## Sn$_{4}$PbSe$_{5}$ (I4/mmm), (100) surface, 6.3 Å thin film
r2SCAN+rVV10 results
work function Φ: 4.32 eV

## NiAs-type chromium monotelluride, (11-20) surface, 8.1 Å thin film
LDA results
work function Φ: 4.48 eV